Relaxed structures from a DFT study of interstitial H in amorphous In-Nb oxide (In:Nb = 5:1)

They can include metastable forms and reference structures, such as a clean host or a free molecule. Learned potentials proposed many of the starting structures, and made any amorphous part.

A periodic cell (HIn50Nb10O100, charge +1), relaxed in r2SCAN:
161
Lattice="12.793 0 0 0 12.793 0 0 0 12.793" pbc="T T T"
In 11.987 11.479 0.014
In 5.838 11.531 0.118
O 4.853 3.474 0.226
O 11.691 4.028 0.265
O 6.465 7.883 0.287
O 7.929 11.609 0.332
O 10.668 0.414 0.422
In 4.337 8.009 0.465
O 3.833 1.022 0.628
O 2.22 8.673 0.826
O 4.675 10.096 1.022
In 1.714 1.374 1.067
In 3.178 4.435 1.136
In 6.748 3.413 1.296
O 1.168 5.354 1.304
In 7.695 6.555 1.32
In 8.708 9.8 1.271
O 10.59 10.564 1.283
O 12.573 1.894 1.595
In 2.574 10.762 1.603
O 0.513 10.973 1.557
O 8.546 1.769 1.826
O 8.547 4.582 1.778
In 1.013 7.33 1.885
In 12.511 3.976 2.185
O 6.047 5.507 2.174
O 5.605 12.302 2.281
O 2.779 2.729 2.406
O 8.996 7.899 2.383
O 12.002 8.263 2.358
In 10.653 0.962 2.547
O 11.128 5.702 2.601
O 4.508 7.936 2.592
O 2.347 12.783 2.704
In 4.191 1.089 2.869
O 5.92 2.349 2.925
O 7.392 10.098 2.869
In 11.849 10.436 2.937
In 7.31 0.517 3.045
In 5.327 10.158 3.119
O 3.489 5.227 3.212
Nb 10.626 7.349 3.272
O 11.013 2.938 3.436
Nb 4.991 6.412 3.518
O 3.301 10.316 3.526
In 9.407 4.221 3.601
O 11.816 12.448 3.794
O 9.169 12.765 3.751
O 1.433 7.347 3.932
O 0.456 4.379 4.069
O 6.64 7.342 4.197
O 10.301 9.415 4.162
In 2.415 3.62 4.278
In 1.032 12.611 4.434
O 9.304 6.124 4.495
O 0.799 1.964 4.587
In 8.051 9.194 4.614
O 0.541 10.269 4.67
In 2.375 8.96 4.766
O 6.204 0.597 4.875
O 7.954 3.62 4.924
In 5.918 2.799 5.04
O 3.788 2.218 5.093
O 5.461 4.932 5.083
O 11.606 7.38 5.077
Nb 12.042 2.91 5.339
In 0.497 6.083 5.333
O 4.012 7.365 5.257
O 5.951 10.081 5.303
In 7.331 5.955 5.597
O 10.387 2.041 5.724
In 9.924 12.647 5.662
In 11.649 9.712 5.802
O 11.575 4.632 5.984
O 8.544 10.788 6.052
O 2.079 4.833 6.155
In 6.761 11.957 6.206
O 8.46 7.963 6.305
O 2.043 12.643 6.311
In 10.172 6.568 6.44
In 4.142 5.618 6.628
In 4.98 8.735 6.608
O 2.955 9.584 6.652
O 11.378 11.61 6.67
In 8.715 2.929 6.817
O 8.418 0.725 6.909
O 12.681 2.028 6.927
In 2.892 1.679 6.964
O 6.588 2.838 7.069
O 8.563 5.271 7.183
O 5.955 6.778 7.199
O 0.476 6.864 7.428
O 10.872 8.725 7.436
O 4.152 3.747 7.669
In 1.946 11.079 7.673
In 8.804 9.416 7.768
O 4.497 1.083 8.211
O 0.185 9.962 8.178
O 6.582 11.743 8.245
In 1.474 4.984 8.257
O 3.157 6.304 8.306
O 10.957 6.43 8.399
O 1.802 2.565 8.53
Nb 5.413 2.682 8.567
O 12.28 3.944 8.599
Nb 12.458 8.126 8.623
O 5.007 9.234 8.656
O 10.96 0.837 8.825
Nb 12.582 1.701 8.789
O 9.529 3.253 8.779
In 7.253 6.183 8.776
In 11.441 11.541 8.784
In 8.177 0.251 8.887
O 9.315 11.018 8.949
Nb 10.711 4.761 9.201
O 0.625 12.665 9.184
O 8.225 8.075 9.408
O 6.318 4.406 9.503
In 3.902 7.693 9.518
O 2.971 11.282 9.505
O 6.948 1.847 9.601
In 5.11 11.194 9.563
O 1.302 8.035 9.765
O 8.891 5.487 10.075
O 11.423 8.351 10.186
In 8.04 3.432 10.428
O 1.65 4.97 10.351
O 5.712 6.855 10.357
O 4.429 2.978 10.536
O 12.734 2.407 10.58
In 2.201 2.964 10.576
O 8.826 0.132 10.806
H 11.298 9.998 10.827
O 11.315 5.333 10.881
In 9.789 7.323 10.91
O 11.062 10.953 10.926
O 2.863 0.994 10.961
O 6.487 10.412 11.014
Nb 1.965 12.169 10.998
In 6.887 8.413 11.113
In 8.764 10.917 11.063
O 5.226 12.662 11.224
O 3.4 8.563 11.326
O 0.743 10.309 11.447
In 5.354 4.988 11.46
Nb 1.463 8.616 11.597
O 9.577 2.722 11.797
Nb 4.803 1.609 11.953
In 0.412 5.152 12.009
O 8.844 9.071 11.972
O 0.557 0.236 12.185
O 7.291 4.442 12.233
In 11.752 1.986 12.334
O 0.379 7.292 12.344
O 2.864 11.498 12.4
O 1.804 3.227 12.62
In 8.618 0.906 12.695
O 6.569 1.597 12.675
In 9.693 4.581 12.744
O 3.912 6.008 12.675
O 9.352 6.565 12.763

A periodic cell (HIn50Nb10O100, charge +1), relaxed in HSE06:
161
Lattice="12.793 0 0 0 12.793 0 0 0 12.793" pbc="T T T"
In 11.996 11.485 0.02
In 5.867 11.511 0.112
O 4.87 3.457 0.242
O 11.697 4.043 0.26
O 6.455 7.843 0.284
O 7.942 11.585 0.329
O 10.68 0.434 0.438
In 4.335 7.992 0.456
O 3.828 1.021 0.609
O 2.23 8.643 0.806
In 1.717 1.395 1.049
O 4.686 10.092 1.005
In 3.19 4.426 1.137
In 6.755 3.394 1.306
O 1.175 5.344 1.305
In 7.696 6.543 1.333
In 8.732 9.799 1.29
O 10.598 10.576 1.289
O 0.521 10.92 1.53
O 12.592 1.927 1.581
In 2.572 10.741 1.561
O 8.528 1.737 1.824
O 8.549 4.56 1.792
In 1.007 7.324 1.865
In 12.501 3.988 2.191
O 6.071 5.505 2.214
O 5.632 12.297 2.29
O 2.787 2.723 2.41
O 9.012 7.88 2.358
O 11.99 8.238 2.352
In 10.66 0.961 2.562
O 11.117 5.701 2.614
O 4.514 7.9 2.571
O 2.357 12.785 2.685
In 4.204 1.081 2.786
O 5.912 2.336 2.937
O 7.386 10.056 2.867
In 11.867 10.417 2.922
In 7.317 0.527 3.081
In 5.324 10.156 3.102
O 3.51 5.209 3.218
Nb 10.622 7.34 3.268
O 11.006 2.939 3.434
Nb 4.988 6.41 3.524
O 3.296 10.278 3.475
In 9.396 4.214 3.622
O 11.861 12.435 3.719
O 9.182 12.791 3.786
O 1.417 7.351 3.915
O 0.467 4.367 4.074
O 10.287 9.405 4.149
O 6.613 7.355 4.214
In 2.413 3.616 4.287
In 1.036 12.631 4.405
O 9.272 6.118 4.485
O 0.784 1.96 4.617
In 8.034 9.209 4.633
In 2.347 8.967 4.739
O 0.508 10.249 4.662
O 6.23 0.607 4.908
O 7.961 3.562 4.924
In 5.914 2.803 5.047
O 5.462 4.937 5.103
O 11.576 7.352 5.056
O 3.778 2.275 5.162
O 4.009 7.357 5.239
In 0.485 6.084 5.31
O 5.921 10.091 5.297
Nb 12.03 2.908 5.354
In 7.301 5.988 5.609
O 10.387 2.041 5.727
In 9.869 12.674 5.716
In 11.609 9.738 5.782
O 11.557 4.624 5.96
O 8.499 10.796 6.075
O 2.062 4.876 6.192
In 6.717 11.942 6.222
O 8.457 7.981 6.306
O 2.018 12.603 6.298
In 10.148 6.561 6.419
In 4.134 5.627 6.634
In 4.943 8.733 6.583
O 2.938 9.598 6.606
O 11.319 11.606 6.671
In 8.707 2.938 6.828
O 8.406 0.755 6.967
In 2.901 1.6 6.961
O 12.649 2.091 6.953
O 6.57 2.916 7.079
O 8.527 5.289 7.159
O 5.94 6.792 7.222
O 0.436 6.932 7.389
O 10.857 8.735 7.406
In 1.936 11.051 7.675
O 4.135 3.847 7.813
In 8.812 9.412 7.782
O 4.553 1.147 8.162
O 3.141 6.465 8.243
O 0.162 9.969 8.182
In 1.461 5.196 8.272
O 6.533 11.77 8.254
O 10.952 6.421 8.366
O 1.817 2.309 8.576
Nb 5.419 2.741 8.57
O 12.374 4.013 8.605
Nb 12.41 8.159 8.61
O 5 9.259 8.616
O 11.031 0.838 8.837
Nb 12.631 1.726 8.805
O 9.59 3.296 8.755
In 7.272 6.187 8.775
In 11.436 11.567 8.794
In 8.102 0.247 8.919
O 9.306 11.013 8.962
Nb 10.778 4.77 9.191
O 0.599 12.62 9.235
O 8.223 8.07 9.417
O 6.346 4.43 9.541
In 4.008 7.694 9.522
O 2.975 11.303 9.486
O 6.965 1.897 9.604
In 5.101 11.169 9.582
O 1.196 7.994 9.776
O 8.934 5.484 10.052
O 11.351 8.369 10.141
O 1.695 4.95 10.325
In 8.084 3.455 10.418
O 5.753 6.857 10.38
In 2.238 2.955 10.539
O 12.717 2.43 10.584
O 4.455 2.949 10.556
O 8.792 0.115 10.814
H 11.291 10.003 10.833
O 11.361 5.344 10.859
In 9.788 7.3 10.912
O 11.061 10.952 10.949
O 2.867 0.978 10.975
O 6.484 10.389 11.013
Nb 1.954 12.181 10.981
In 6.925 8.406 11.146
In 8.786 10.905 11.07
O 5.234 12.65 11.239
O 3.38 8.52 11.297
O 0.751 10.269 11.436
In 5.395 4.979 11.489
Nb 1.462 8.591 11.573
O 9.58 2.72 11.808
Nb 4.822 1.593 11.954
In 0.445 5.13 11.996
O 8.851 9.067 11.989
O 0.566 0.232 12.196
O 7.306 4.411 12.245
In 11.755 1.998 12.34
O 0.401 7.268 12.337
O 2.839 11.476 12.365
O 1.832 3.242 12.584
In 8.625 0.895 12.699
O 6.564 1.572 12.681
O 3.948 5.984 12.679
O 9.32 6.53 12.741
In 9.694 4.562 12.776

A periodic cell (HIn50Nb10O100, charge -1), relaxed in r2SCAN:
161
Lattice="12.793 0 0 0 12.793 0 0 0 12.793" pbc="T T T"
In 11.937 11.393 0.004
In 5.892 11.454 0.088
O 4.84 3.44 0.172
H 11.56 9.295 0.216
O 11.6 4.042 0.264
O 10.623 0.497 0.398
O 6.562 7.805 0.358
In 4.418 7.977 0.387
O 7.943 11.724 0.397
O 3.818 0.992 0.498
O 2.216 8.552 0.788
In 1.683 1.287 0.981
In 3.154 4.373 1.04
O 4.7 10.044 0.994
In 6.722 3.424 1.302
O 1.162 5.317 1.259
In 8.803 10.015 1.39
In 2.558 10.678 1.516
O 12.569 1.859 1.564
O 0.496 10.94 1.565
In 7.7 6.678 1.7
O 10.53 11.056 1.676
O 8.425 1.875 1.847
O 8.541 4.69 1.802
In 1.093 7.25 1.956
In 12.486 3.928 2.146
O 5.946 5.396 2.071
O 5.627 12.267 2.242
O 2.791 2.665 2.319
O 12.103 8.254 2.439
In 10.724 0.766 2.529
O 4.545 7.892 2.523
O 9.174 8.044 2.472
O 11.199 5.711 2.595
O 2.374 12.72 2.621
In 4.199 1.04 2.681
O 5.852 2.336 2.918
O 7.404 10.134 2.902
In 7.307 0.527 3.046
O 3.435 5.207 3.1
In 5.321 10.107 3.095
In 11.933 10.41 3.053
O 11.012 2.835 3.449
Nb 4.946 6.327 3.426
Nb 10.743 7.313 3.361
O 3.284 10.25 3.453
In 9.387 4.101 3.571
O 9.171 0.066 3.828
O 6.831 7.132 3.847
O 11.864 12.451 3.946
O 0.503 4.324 3.991
O 1.485 7.285 4.004
In 2.448 3.578 4.19
O 10.435 9.416 4.326
In 1.129 12.544 4.398
O 0.91 1.904 4.502
O 9.383 6.018 4.501
In 8.192 9.276 4.599
O 0.594 10.254 4.7
In 2.39 8.951 4.778
O 6.179 0.572 4.852
O 7.93 3.56 4.931
In 5.845 2.74 5.034
O 5.467 4.912 4.999
O 11.673 7.275 5.13
O 4.168 7.374 5.131
O 3.729 2.267 5.187
O 5.972 10.038 5.246
Nb 12.097 2.791 5.272
In 0.537 5.962 5.386
In 7.363 5.952 5.524
In 9.925 12.652 5.766
O 10.452 2.01 5.874
O 11.747 4.47 5.939
In 11.768 9.771 5.995
O 2.222 4.829 6.068
O 8.525 10.817 6.09
O 8.383 7.971 6.212
In 6.704 11.92 6.175
O 2.046 12.493 6.287
In 4.208 5.662 6.545
In 10.119 6.649 6.452
In 5.004 8.724 6.59
O 3.048 9.607 6.606
O 0.144 1.851 6.828
In 8.646 2.92 6.839
O 8.32 0.747 6.919
In 2.491 1.66 6.858
O 11.31 11.597 6.872
O 6.436 2.931 7.073
O 6.012 6.736 7.11
O 8.582 5.287 7.202
O 10.765 8.617 7.42
O 0.479 6.564 7.511
In 1.913 10.976 7.74
In 8.774 9.392 7.813
O 0.263 9.585 7.827
O 3.981 4.096 7.985
O 4.189 1.317 8.061
O 3.213 6.681 8.087
O 6.371 11.837 8.196
In 1.842 5.052 8.273
O 11.692 3.721 8.445
O 10.906 6.357 8.36
O 1.646 2.771 8.506
Nb 5.218 2.771 8.529
Nb 12.391 7.927 8.614
O 5.154 9.176 8.603
Nb 12.353 2.05 8.68
O 10.966 0.882 8.827
O 9.202 3.177 8.833
In 7.205 6.192 8.793
In 7.953 0.267 8.882
O 9.177 11.072 8.959
In 11.38 11.607 9.015
O 0.667 12.168 9.237
Nb 10.318 4.872 9.307
O 8.084 8.075 9.287
O 6.252 4.421 9.533
O 3.067 11.136 9.518
In 4.087 7.692 9.558
In 5.174 11.006 9.648
O 6.575 1.787 9.664
O 1.244 7.897 9.776
O 11.413 8.244 10.129
O 8.727 5.401 10.18
O 1.682 4.957 10.348
O 4.33 2.972 10.532
In 7.853 3.264 10.464
O 5.801 6.871 10.482
O 12.788 2.324 10.555
In 2.147 2.893 10.554
O 8.567 0.247 10.793
O 2.844 0.912 10.825
O 11.329 5.156 10.803
Nb 1.933 12.088 10.91
O 10.942 11.215 11.015
O 6.587 10.253 11.088
In 8.829 11.021 11.082
In 7.304 8.235 11.247
O 5.226 12.544 11.214
O 3.407 8.544 11.298
O 0.758 10.179 11.402
In 5.37 4.987 11.489
Nb 1.462 8.524 11.549
Nb 4.826 1.544 11.822
O 9.535 2.764 11.777
In 0.384 5.081 11.976
In 10.79 8.012 12.098
O 0.565 0.163 12.184
O 7.296 4.372 12.244
O 8.969 9.253 12.185
In 11.713 2.01 12.29
O 0.228 7.223 12.309
O 2.826 11.403 12.351
O 6.542 1.6 12.609
O 1.728 3.196 12.587
In 9.566 4.69 12.631
O 3.88 5.999 12.628
In 8.605 0.984 12.721
O 9.369 6.691 12.777

A periodic cell (HIn50Nb10O100, charge -1), relaxed in HSE06:
161
Lattice="12.793 0 0 0 12.793 0 0 0 12.793" pbc="T T T"
In 11.955 11.371 0.004
In 5.907 11.434 0.067
O 4.845 3.421 0.171
H 11.555 9.233 0.199
O 11.606 4.045 0.262
O 6.563 7.764 0.338
O 10.61 0.526 0.444
In 4.42 7.957 0.381
O 7.949 11.696 0.375
O 3.807 0.985 0.483
O 2.217 8.526 0.778
In 1.679 1.289 0.984
In 3.162 4.36 1.047
O 4.731 10.033 0.998
In 6.709 3.416 1.312
O 1.162 5.323 1.262
In 8.815 9.991 1.37
In 2.562 10.648 1.498
O 12.579 1.88 1.558
O 0.51 10.892 1.552
O 10.552 10.998 1.64
In 7.686 6.674 1.718
O 8.34 1.895 1.817
O 8.534 4.695 1.82
In 1.119 7.245 1.977
In 12.482 3.939 2.15
O 5.937 5.372 2.08
O 2.791 2.65 2.323
O 5.659 12.272 2.26
O 12.109 8.22 2.447
O 4.502 7.826 2.494
O 9.186 8.023 2.473
In 10.774 0.786 2.552
In 4.206 1.03 2.624
O 11.179 5.697 2.608
O 2.384 12.712 2.622
O 5.818 2.334 2.942
O 7.421 10.092 2.889
In 11.948 10.391 3.036
In 7.311 0.576 3.084
O 3.444 5.169 3.115
In 5.342 10.153 3.092
O 10.999 2.849 3.445
Nb 4.938 6.31 3.418
Nb 10.749 7.293 3.351
O 3.304 10.216 3.419
In 9.368 4.108 3.595
O 9.195 0.105 3.825
O 6.799 7.106 3.817
O 11.904 12.425 3.896
O 0.51 4.317 3.992
O 1.48 7.291 4.023
In 2.439 3.558 4.195
O 10.459 9.427 4.33
In 1.141 12.553 4.398
O 0.879 1.894 4.496
O 9.35 6.02 4.504
In 8.251 9.348 4.602
O 0.597 10.257 4.693
In 2.388 8.961 4.765
O 6.213 0.591 4.888
O 7.94 3.486 4.93
O 5.475 4.92 5.02
In 5.826 2.751 5.053
O 11.646 7.229 5.11
O 4.178 7.373 5.12
O 3.709 2.301 5.242
O 5.963 10.073 5.242
Nb 12.094 2.792 5.274
In 0.53 5.953 5.395
In 7.33 6.013 5.524
In 9.895 12.685 5.791
O 10.468 2.007 5.871
O 11.754 4.454 5.927
In 11.773 9.82 5.997
O 2.212 4.845 6.09
O 8.517 10.856 6.099
O 8.372 8.024 6.189
In 6.685 11.924 6.193
O 2.016 12.498 6.312
In 10.083 6.678 6.436
In 4.194 5.675 6.541
In 4.999 8.739 6.566
O 3.054 9.624 6.575
O 0.158 1.917 6.837
In 8.628 2.925 6.847
In 2.501 1.65 6.887
O 11.279 11.617 6.884
O 8.333 0.767 6.969
O 6.426 2.947 7.088
O 5.989 6.767 7.115
O 8.528 5.333 7.17
O 10.767 8.632 7.389
O 0.462 6.555 7.526
In 1.917 10.953 7.749
In 8.795 9.399 7.822
O 0.28 9.552 7.77
O 3.997 4.115 8
O 4.209 1.351 8.072
O 3.216 6.682 8.098
O 6.355 11.847 8.202
In 1.851 5.07 8.286
O 10.878 6.375 8.335
O 1.653 2.752 8.533
Nb 5.221 2.799 8.543
O 11.713 3.78 8.469
Nb 12.384 7.933 8.589
O 5.127 9.194 8.577
Nb 12.378 2.13 8.685
O 11.037 0.927 8.828
O 9.224 3.241 8.816
In 7.195 6.199 8.781
In 7.915 0.263 8.908
O 9.18 11.072 8.971
In 11.371 11.663 9.032
Nb 10.322 4.916 9.316
O 8.057 8.091 9.267
O 0.673 12.071 9.273
In 4.115 7.695 9.542
O 3.071 11.134 9.52
O 6.609 1.819 9.648
O 6.249 4.431 9.556
In 5.163 11.003 9.644
O 1.211 7.924 9.758
O 11.4 8.247 10.088
O 8.724 5.428 10.157
O 1.672 4.93 10.347
O 4.335 2.93 10.535
In 7.875 3.289 10.453
O 5.806 6.872 10.473
O 12.783 2.329 10.575
In 2.155 2.878 10.572
O 8.575 0.238 10.8
O 2.817 0.886 10.827
O 11.328 5.178 10.797
Nb 1.932 12.063 10.922
O 10.946 11.245 11.028
O 6.569 10.247 11.076
In 8.848 11.019 11.088
In 7.289 8.245 11.233
O 5.221 12.538 11.216
O 3.395 8.484 11.288
O 0.769 10.146 11.434
In 5.398 4.991 11.512
Nb 1.461 8.497 11.534
Nb 4.827 1.529 11.825
O 9.53 2.768 11.787
In 0.386 5.071 11.975
In 10.781 7.985 12.053
O 0.577 0.138 12.205
O 7.303 4.351 12.249
O 8.958 9.239 12.162
In 11.701 2.014 12.3
O 0.247 7.203 12.265
O 2.833 11.373 12.34
O 6.524 1.575 12.583
O 1.744 3.198 12.594
O 3.908 5.971 12.637
In 8.595 0.977 12.726
In 9.56 4.674 12.673
O 9.395 6.669 12.776

A periodic cell (HIn50Nb10O100, charge +1), relaxed in r2SCAN:
161
Lattice="12.793 0 0 0 12.793 0 0 0 12.793" pbc="T T T"
In 9.558 4.571 0.019
In 5.932 11.409 0.07
O 4.892 3.42 0.169
O 11.626 4.027 0.253
O 9.431 6.586 0.253
O 8.014 11.561 0.295
O 6.61 7.836 0.397
In 4.413 7.97 0.377
O 10.669 0.406 0.508
O 3.87 0.988 0.473
O 2.185 8.519 0.77
In 1.714 1.31 0.98
In 3.189 4.372 1.027
O 4.69 10.031 0.95
O 1.16 5.362 1.204
In 8.765 9.774 1.247
In 6.734 3.381 1.32
O 10.661 10.464 1.277
In 2.572 10.695 1.501
O 0.523 10.957 1.516
O 12.595 1.894 1.577
O 8.405 1.812 1.798
In 7.669 6.616 1.77
O 8.482 4.607 1.919
In 1.174 7.234 2.043
In 12.516 3.96 2.145
O 5.888 5.378 2.058
O 5.678 12.262 2.187
O 2.835 2.667 2.323
O 12.112 8.178 2.363
O 4.525 7.894 2.509
In 10.769 0.907 2.583
O 9.117 8.007 2.578
O 2.397 12.734 2.596
In 4.234 1.023 2.657
O 11.133 5.628 2.652
O 7.414 10.123 2.797
O 5.87 2.324 2.94
In 11.915 10.389 2.937
In 5.337 10.06 3.05
In 7.323 0.514 3.065
O 3.366 5.244 3.075
Nb 10.77 7.299 3.332
Nb 4.909 6.322 3.424
O 3.311 10.266 3.422
O 11.027 2.873 3.469
In 9.425 4.149 3.682
O 9.211 0.116 3.813
O 6.795 7.096 3.837
O 11.878 12.402 3.81
O 0.521 4.354 3.996
O 1.501 7.33 4.07
In 2.45 3.578 4.185
O 10.473 9.462 4.273
In 1.12 12.546 4.349
O 0.876 1.908 4.524
In 8.229 9.277 4.486
O 9.346 6.055 4.558
O 0.621 10.29 4.623
O 6.155 0.585 4.843
In 2.416 9.014 4.792
O 7.912 3.627 5.001
O 5.411 4.912 4.986
In 5.829 2.754 5.054
O 11.664 7.279 5.08
O 4.173 7.388 5.133
O 3.714 2.311 5.229
O 5.98 10.014 5.194
Nb 12.098 2.848 5.302
In 0.538 5.988 5.407
In 7.344 5.925 5.513
In 9.864 12.747 5.785
O 10.431 2.096 5.903
O 11.741 4.531 5.947
In 11.801 9.883 5.924
O 8.5 10.93 5.946
O 2.195 4.828 6.112
In 6.606 11.89 6.119
O 8.354 8.062 6.176
O 1.984 12.535 6.275
In 10.099 6.735 6.437
In 4.163 5.672 6.536
In 5.034 8.721 6.581
O 3.118 9.68 6.597
In 2.421 1.702 6.852
O 0.132 1.984 6.88
In 8.617 2.982 6.931
O 11.271 11.67 6.851
O 8.305 0.837 6.972
O 6.412 3.011 7.1
O 6.011 6.702 7.094
O 8.595 5.326 7.261
O 10.774 8.707 7.326
O 0.433 6.61 7.518
In 8.832 9.595 7.597
O 0.308 9.609 7.727
In 1.944 11.017 7.72
O 4.141 1.373 8.031
O 4.006 4.197 8.089
O 3.166 6.749 8.054
O 6.366 11.739 8.141
In 1.818 5.114 8.308
O 10.839 6.479 8.368
Nb 5.185 2.793 8.542
O 1.626 2.855 8.547
O 11.638 3.932 8.552
Nb 12.395 8.016 8.563
O 5.21 9.117 8.611
Nb 12.325 2.266 8.727
O 10.996 1.025 8.849
In 7.099 6.085 8.762
In 7.886 0.199 8.876
O 9.192 11.13 8.911
O 9.118 3.381 8.99
In 11.39 11.746 8.988
O 8.17 8.208 9.162
O 0.693 12.136 9.245
Nb 10.163 5.047 9.357
H 9.038 7.811 9.355
O 3.087 11.125 9.512
O 6.523 1.712 9.622
O 6.341 4.334 9.643
In 4.039 7.703 9.558
In 5.181 10.958 9.64
O 1.155 7.94 9.797
O 11.32 8.406 10.043
O 8.693 5.894 10.196
O 1.656 5.02 10.39
O 5.817 6.868 10.422
O 4.338 2.972 10.542
O 12.778 2.455 10.601
In 2.165 2.936 10.583
In 7.817 3.018 10.63
O 8.571 0.224 10.778
O 2.871 0.929 10.789
O 11.165 5.426 10.916
Nb 1.958 12.112 10.877
O 6.628 10.199 11.05
In 8.899 10.956 11.04
O 10.967 11.303 10.976
In 7.258 8.192 11.241
O 5.247 12.496 11.21
O 3.349 8.518 11.296
O 0.707 10.202 11.446
In 5.436 4.971 11.517
Nb 1.393 8.548 11.591
Nb 4.852 1.518 11.786
In 10.693 7.557 11.795
O 9.582 2.678 11.857
In 0.333 5.111 11.972
O 9.082 9.048 11.988
O 0.583 0.24 12.154
In 11.731 1.96 12.319
O 7.389 4.367 12.263
O 0.035 7.326 12.293
O 2.805 11.412 12.332
O 6.631 1.644 12.454
O 1.776 3.202 12.611
O 3.942 5.991 12.609
In 11.992 11.444 12.741
In 8.652 0.841 12.751

A periodic cell (HIn50Nb10O100, charge +1), relaxed in HSE06:
161
Lattice="12.793 0 0 0 12.793 0 0 0 12.793" pbc="T T T"
In 9.551 4.561 0.04
In 5.939 11.396 0.058
O 4.898 3.413 0.164
O 11.625 4.037 0.248
O 9.431 6.571 0.221
O 8.011 11.548 0.293
O 6.597 7.786 0.375
In 4.405 7.955 0.381
O 10.663 0.439 0.525
O 3.864 0.99 0.453
O 2.18 8.493 0.762
O 4.705 10.021 0.944
In 1.712 1.317 0.977
In 3.196 4.362 1.027
O 1.156 5.366 1.2
In 6.721 3.377 1.332
In 8.787 9.782 1.255
O 10.662 10.501 1.301
In 2.568 10.679 1.481
O 0.527 10.916 1.501
O 12.602 1.915 1.566
O 8.327 1.819 1.774
In 7.665 6.614 1.775
O 8.484 4.61 1.927
In 1.163 7.231 2.043
In 12.512 3.971 2.144
O 5.892 5.359 2.068
O 5.699 12.259 2.203
O 2.839 2.656 2.323
O 12.106 8.17 2.377
O 4.544 7.861 2.502
In 10.816 0.905 2.596
In 4.24 1.014 2.594
O 11.137 5.64 2.645
O 9.134 7.994 2.567
O 2.403 12.73 2.59
O 7.418 10.074 2.798
In 11.935 10.376 2.937
O 5.843 2.316 2.962
In 5.341 10.054 3.04
In 7.323 0.542 3.091
O 3.386 5.22 3.074
Nb 10.771 7.284 3.331
Nb 4.917 6.303 3.422
O 3.313 10.229 3.387
O 11.021 2.886 3.463
In 9.411 4.143 3.693
O 9.23 0.161 3.817
O 6.787 7.046 3.83
O 11.921 12.388 3.772
O 0.533 4.346 3.989
O 1.491 7.332 4.066
In 2.449 3.567 4.181
O 10.489 9.471 4.282
In 1.137 12.558 4.353
O 0.858 1.9 4.521
In 8.277 9.325 4.494
O 9.341 6.049 4.553
O 0.618 10.294 4.632
In 2.402 9.017 4.773
O 6.212 0.6 4.888
O 7.911 3.616 5.01
O 5.404 4.905 4.996
In 5.807 2.75 5.074
O 11.647 7.244 5.068
O 4.177 7.371 5.124
O 5.95 10.027 5.193
O 3.692 2.34 5.272
Nb 12.103 2.847 5.303
In 0.539 5.984 5.409
In 7.329 5.91 5.509
In 9.834 12.78 5.808
O 10.447 2.105 5.892
O 11.775 4.513 5.941
In 11.803 9.92 5.933
O 8.479 10.955 5.961
O 2.19 4.851 6.128
In 6.568 11.864 6.129
O 8.36 8.107 6.164
O 1.974 12.535 6.294
In 10.067 6.767 6.421
In 4.159 5.674 6.537
In 5.015 8.714 6.561
O 3.102 9.673 6.572
In 2.429 1.695 6.876
O 0.144 2.016 6.884
In 8.604 2.996 6.94
O 11.228 11.678 6.863
O 8.347 0.874 7.031
O 6.404 3.017 7.111
O 6.008 6.709 7.091
O 8.564 5.352 7.236
O 10.78 8.715 7.311
O 0.439 6.622 7.527
In 8.854 9.611 7.604
O 0.305 9.597 7.715
In 1.946 10.996 7.725
O 4.157 1.397 8.039
O 4.022 4.196 8.089
O 3.188 6.735 8.082
O 6.352 11.77 8.147
In 1.826 5.129 8.316
O 10.842 6.469 8.324
Nb 12.385 8.014 8.546
Nb 5.187 2.807 8.554
O 1.63 2.851 8.562
O 11.636 3.934 8.562
O 5.179 9.141 8.582
Nb 12.349 2.296 8.729
In 7.093 6.087 8.754
In 7.873 0.202 8.897
O 11.054 1.04 8.854
O 9.192 11.133 8.925
O 9.121 3.426 8.984
In 11.39 11.772 9.004
O 8.165 8.236 9.161
Nb 10.175 5.071 9.345
O 0.695 12.079 9.267
H 9.018 7.82 9.355
O 3.092 11.133 9.508
O 6.551 1.74 9.618
In 4.07 7.713 9.556
In 5.176 10.966 9.633
O 6.328 4.352 9.661
O 1.114 7.954 9.797
O 11.295 8.374 10.011
O 8.707 5.915 10.153
O 1.635 4.999 10.388
O 5.834 6.881 10.415
O 4.338 2.935 10.538
O 12.777 2.445 10.608
In 2.166 2.928 10.593
In 7.827 3.049 10.62
O 8.571 0.204 10.791
O 2.844 0.91 10.787
O 11.167 5.421 10.89
Nb 1.957 12.099 10.882
O 6.609 10.198 11.044
In 8.915 10.952 11.048
O 10.975 11.303 10.987
In 7.253 8.209 11.245
O 5.243 12.494 11.214
O 3.327 8.47 11.291
In 5.461 4.985 11.541
O 0.718 10.175 11.464
Nb 1.384 8.53 11.582
Nb 4.86 1.51 11.78
In 10.684 7.54 11.767
O 9.57 2.683 11.865
In 0.33 5.116 11.972
O 9.078 9.052 11.999
O 0.591 0.222 12.171
In 11.726 1.975 12.322
O 7.391 4.356 12.269
O 0.024 7.32 12.272
O 2.803 11.394 12.319
O 6.612 1.63 12.432
O 1.792 3.201 12.613
O 3.962 5.974 12.618
In 8.642 0.842 12.752
In 11.994 11.452 12.751
